First-principles data

compound & method & remark & result \\
\hline
melt-quenched amorphous Si0.51Ca0.49O0.99N0.35 & r2SCAN+rVV10 & a learned potential made the glass & Born effective charge averaged over Ca atoms 2.37 e; Born effective charge averaged over N atoms -2.23 e; Born effective charge averaged over O atoms -1.92 e; Born effective charge averaged over Si atoms 2.96 e \\
amorphous In75Zn19Sn6 oxide & r2SCAN+rVV10 & a learned potential made the glass & Born effective charge averaged over In atoms 3.26 e; Born effective charge averaged over O atoms -2.15 e; Born effective charge averaged over Sn atoms 3.94 e; Born effective charge averaged over Zn atoms 2.14 e \\
melt-quenched amorphous B55C28N17 (2.530 g/cc) & r2SCAN+rVV10 & a learned potential made the glass & Born effective charge averaged over B atoms 1.64 e; Born effective charge averaged over C atoms -1.76 e; Born effective charge averaged over N atoms -2.38 e \\
melt-quenched amorphous Ge36Se25As20Te19 & r2SCAN+rVV10 & a learned potential made the glass & Born effective charge averaged over As atoms -0.12 e; Born effective charge averaged over Ge atoms 1.97 e; Born effective charge averaged over Se atoms -1.83 e; Born effective charge averaged over Te atoms -1.20 e \\
melt-quenched amorphous Zr0.35Te0.65O2 & r2SCAN+rVV10 & a learned potential made the glass & Born effective charge averaged over O atoms -2.27 e; Born effective charge averaged over Te atoms 4.14 e; Born effective charge averaged over Zr atoms 5.35 e \\
melt-quenched amorphous ZnO-In2O3-SiO2 (22.7 mol% SiO2 and 13.6 mol% In2O3, balance ZnO) & r2SCAN+rVV10 & a learned potential made the glass & Born effective charge averaged over In atoms 3.18 e; Born effective charge averaged over O atoms -1.95 e; Born effective charge averaged over Si atoms 3.23 e; Born effective charge averaged over Zn atoms 2.10 e \\
melt-quenched amorphous In2O3-WO3-ZnO (28.6 mol% WO3 and 12.7 mol% ZnO, balance In2O3) & r2SCAN+rVV10 & a learned potential made the glass & Born effective charge averaged over In atoms 3.37 e; Born effective charge averaged over O atoms -2.15 e; Born effective charge averaged over W atoms 5.83 e; Born effective charge averaged over Zn atoms 2.21 e \\
melt-quenched amorphous Si0.67N0.23H0.1 (2.348 g/cc) & r2SCAN+rVV10 & a learned potential made the glass & Born effective charge averaged over H atoms -0.57 e; Born effective charge averaged over N atoms -3.23 e; Born effective charge averaged over Si atoms 1.19 e \\
melt-quenched amorphous HfO2-ZnO (30 mol% ZnO, balance HfO2) & r2SCAN+rVV10 & a learned potential made the glass & Born effective charge averaged over Hf atoms 4.91 e; Born effective charge averaged over O atoms -2.42 e; Born effective charge averaged over Zn atoms 2.24 e \\
amorphous Hf74Si19Al7 oxide & r2SCAN+rVV10 & a learned potential made the glass & Born effective charge averaged over Al atoms 2.98 e; Born effective charge averaged over Hf atoms 4.80 e; Born effective charge averaged over O atoms -2.25 e; Born effective charge averaged over Si atoms 3.54 e \\
melt-quenched amorphous Al2O3-TiO2-TeO2 (21.2 mol% Al2O3 and 8.5 mol% TiO2, balance TeO2) & r2SCAN+rVV10 & a learned potential made the glass & Born effective charge averaged over Al atoms 3.10 e; Born effective charge averaged over O atoms -2.03 e; Born effective charge averaged over Te atoms 3.95 e; Born effective charge averaged over Ti atoms 4.50 e \\
amorphous Zr37La36Hf27 oxynitride with 30% N & r2SCAN+rVV10 & a learned potential made the glass & Born effective charge averaged over Hf atoms 4.66 e; Born effective charge averaged over La atoms 4.24 e; Born effective charge averaged over N atoms -3.25 e; Born effective charge averaged over O atoms -2.71 e; Born effective charge averaged over Zr atoms 4.74 e \\
melt-quenched amorphous Si34Ge33Se33 & r2SCAN+rVV10 & a learned potential made the glass & Born effective charge averaged over Ge atoms 0.66 e; Born effective charge averaged over Se atoms -1.71 e; Born effective charge averaged over Si atoms 1.02 e \\
melt-quenched amorphous SnO2-In2O3-WO3 (24.4 mol% WO3 and 22 mol% In2O3, balance SnO2) & r2SCAN+rVV10 & a learned potential made the glass & Born effective charge averaged over In atoms 3.47 e; Born effective charge averaged over O atoms -2.08 e; Born effective charge averaged over Sn atoms 4.19 e; Born effective charge averaged over W atoms 5.54 e \\
melt-quenched amorphous ZnO-SiO2-Ga2O3 (23.4 mol% SiO2 and 6.4 mol% Ga2O3, balance ZnO) & r2SCAN+rVV10 & a learned potential made the glass & Born effective charge averaged over Ga atoms 2.83 e; Born effective charge averaged over O atoms -1.89 e; Born effective charge averaged over Si atoms 3.20 e; Born effective charge averaged over Zn atoms 2.08 e \\
melt-quenched amorphous Si0.421N0.502H0.077 (2.9 g/cc) & r2SCAN+rVV10 & a learned potential made the glass & Born effective charge averaged over H atoms -0.23 e; Born effective charge averaged over N atoms -2.57 e; Born effective charge averaged over Si atoms 3.10 e \\
melt-quenched amorphous Hf0.93Zr0.07O2 & r2SCAN+rVV10 & a learned potential made the glass & Born effective charge averaged over Hf atoms 5.00 e; Born effective charge averaged over O atoms -2.51 e; Born effective charge averaged over Zr atoms 5.09 e \\
amorphous Sn73Ga21Zr6 oxide & r2SCAN+rVV10 & a learned potential made the glass & Born effective charge averaged over Ga atoms 3.15 e; Born effective charge averaged over O atoms -2.11 e; Born effective charge averaged over Sn atoms 4.16 e; Born effective charge averaged over Zr atoms 5.01 e \\
amorphous Hf49Si26La25 oxide & r2SCAN+rVV10 & a learned potential made the glass & Born effective charge averaged over Hf atoms 4.80 e; Born effective charge averaged over La atoms 4.18 e; Born effective charge averaged over O atoms -2.27 e; Born effective charge averaged over Si atoms 3.40 e \\
melt-quenched amorphous ZnO-In2O3-SiO2-HfO2 (29.9 mol% SiO2, 14.9 mol% In2O3 and 14.9 mol% HfO2, balance ZnO) & r2SCAN+rVV10 & a learned potential made the glass & Born effective charge averaged over Hf atoms 4.75 e; Born effective charge averaged over In atoms 3.23 e; Born effective charge averaged over O atoms -2.02 e; Born effective charge averaged over Si atoms 3.29 e; Born effective charge averaged over Zn atoms 2.17 e \\
amorphous Ge20Te50Se25S5 & r2SCAN+rVV10 & a learned potential made the glass & Born effective charge averaged over Ge atoms 2.52 e; Born effective charge averaged over S atoms -1.91 e; Born effective charge averaged over Se atoms -1.44 e; Born effective charge averaged over Te atoms -0.11 e \\
melt-quenched amorphous SiO2-Al2O3-GeO2-B2O3 (27.2 mol% GeO2, 15.4 mol% Al2O3 and 8 mol% B2O3, balance SiO2) & r2SCAN+rVV10 & a learned potential made the glass; the cells have voids & Born effective charge averaged over Al atoms 2.70 e; Born effective charge averaged over B atoms 2.19 e; Born effective charge averaged over Ge atoms 3.22 e; Born effective charge averaged over O atoms -1.63 e; Born effective charge averaged over Si atoms 3.20 e \\
melt-quenched amorphous Si0.78B0.13Al0.09O1.62N0.18 & r2SCAN+rVV10 & a learned potential made the glass & Born effective charge averaged over Al atoms 2.65 e; Born effective charge averaged over B atoms 2.04 e; Born effective charge averaged over N atoms -1.85 e; Born effective charge averaged over O atoms -1.64 e; Born effective charge averaged over Si atoms 3.18 e \\
melt-quenched amorphous HfO2-La2O3-TiO2 (22.7 mol% La2O3 and 14.7 mol% TiO2, balance HfO2) & r2SCAN+rVV10 & a learned potential made the glass & Born effective charge averaged over Hf atoms 4.90 e; Born effective charge averaged over La atoms 4.26 e; Born effective charge averaged over O atoms -2.54 e; Born effective charge averaged over Ti atoms 4.38 e \\
melt-quenched amorphous Te33Se28Ge25As14 & r2SCAN+rVV10 & a learned potential made the glass & Born effective charge averaged over As atoms 0.94 e; Born effective charge averaged over Ge atoms 2.23 e; Born effective charge averaged over Se atoms -1.55 e; Born effective charge averaged over Te atoms -0.77 e \\
melt-quenched amorphous S61Ge21Te18 & r2SCAN+rVV10 & a learned potential made the glass & Born effective charge averaged over Ge atoms 2.64 e; Born effective charge averaged over S atoms -1.13 e; Born effective charge averaged over Te atoms 0.71 e \\
melt-quenched amorphous S68Ge32 & r2SCAN+rVV10 & a learned potential made the glass & Born effective charge averaged over Ge atoms 2.45 e; Born effective charge averaged over S atoms -1.15 e \\
amorphous Ga85Si15 oxide & r2SCAN+rVV10 & a learned potential made the glass & Born effective charge averaged over Ga atoms 2.96 e; Born effective charge averaged over O atoms -1.92 e; Born effective charge averaged over Si atoms 3.29 e \\
amorphous Zr83Hf10Al7 oxide & r2SCAN+rVV10 & a learned potential made the glass & Born effective charge averaged over Al atoms 3.05 e; Born effective charge averaged over Hf atoms 5.06 e; Born effective charge averaged over O atoms -2.53 e; Born effective charge averaged over Zr atoms 5.14 e \\
melt-quenched amorphous Te49Se24Ge22Sb5 & r2SCAN+rVV10 & a learned potential made the glass & Born effective charge averaged over Ge atoms 2.29 e; Born effective charge averaged over Sb atoms 3.13 e; Born effective charge averaged over Se atoms -1.64 e; Born effective charge averaged over Te atoms -0.55 e \\
melt-quenched amorphous Ge47Se28Te25 & r2SCAN+rVV10 & a learned potential made the glass & Born effective charge averaged over Ge atoms 2.19 e; Born effective charge averaged over Se atoms -2.11 e; Born effective charge averaged over Te atoms -1.76 e \\
melt-quenched amorphous Zr0.82La0.18O0.92N0.66 & r2SCAN+rVV10 & a learned potential made the glass & Born effective charge averaged over La atoms 4.37 e; Born effective charge averaged over N atoms -3.42 e; Born effective charge averaged over O atoms -2.79 e; Born effective charge averaged over Zr atoms 4.91 e \\